MgCd3S4 in No. 156, Au substitutional on Cd (Au_Cd) (site 1 of 3), 1/12 substitution by LAK (remark: doubtful: the moment doesn't fit the electron count, so bands are partly filled on this k-mesh) → total magnetic moment per cell 0.778 Bohr magnetons, largest atomic spin magnetic moment 0.240 Bohr magnetons